Computed values

PBEsol + Boltzmann transport run on Al-terminated C2/m CuAl(001) under a thin melt-quenched SiO2 layer, layer of 39 atoms per nm², mean of 2 samples, cut with its top layer 0.22 Å above the next (Al) layer, termination variant 1, 146 Å² surface cell, cell with β = 125° (remark: the same calculation in r2SCAN missed its lab check on pure metals; a learned potential made the layer; the bare face reconstructs in this cell) finished: complement of the specularity parameter, 1 - p (0 for specular scattering) = 0.819, thickness-normalized surface resistivity contribution, Δρ·t per surface, thick film, current-direction average = 18.99 μΩ cm nm, surface-scattering contribution to the resistivity–thickness product per surface, thick-film limit, current along [010] = 15.45 μΩ cm nm, surface-scattering contribution to the resistivity–thickness product per surface, thick-film limit, current along [100] = 22.53 μΩ cm nm
LAK + Boltzmann transport run on bcc Mo(100) roughened by 0.5 monolayer of its own atoms on random lattice sites, averaged over 2 configurations, surface cell area 159 Å² (remark: the same calculation in r2SCAN missed its lab check; the bare face reconstructs in this cell) finished: complement of the specularity parameter, 1 - p (0 for specular scattering) = 0.808, slope of film resistivity versus inverse thickness per surface, thick-film limit = 10.86 μΩ cm nm